{"formula": "C3Ta2V", "sg": "Immm", "case": "+1.5% biaxial strain in the (100) plane", "xc": "PET-OMat-S (machine-learned potential)", "volume [Å³ per atom]": 10.8}
{"formula": "SnTiO2Se", "sg": "Pmm2", "xc": "PBE", "mh* (harmonic average over directions) [m_0]": 0.349}